r2SCAN+rVV10 predicts that As2SeS2 (space group C2/m) has a volume of 22.8 Å³ per atom.